With r2SCAN, we obtain for Cr₄InNaS₈ in No. 216 a conduction-band effective mass of 0.30 m₀.
With r2SCAN, we obtain for F₄MgSn in No. 2 a conduction-band effective mass of 1.20 m₀.
Calculations on C₁₈H₁₀CrO₅ in No. 2 with r2SCAN+rVV10 yield a conduction-band effective mass of 4.70 m₀.
Calculations on Tl2CaMnBr6 in R-3 with r2SCAN+U+rVV10 yield a conduction-band effective mass of 0.76 m₀.
With r2SCAN+rVV10, we obtain for La₂O₁₈Te₆W in No. 158 a conduction-band effective mass of 0.94 m₀.
Calculations on ISSr in No. 12 with r2SCAN+rVV10 yield a conduction-band effective mass of 2.60 m₀.
With r2SCAN, we obtain for FeNa₆S₄ in No. 186 a conduction-band effective mass of 12.00 m₀.
With r2SCAN+rVV10, we obtain for C₃H₉AlCl₂OSi in No. 14 a conduction-band effective mass of 0.56 m₀.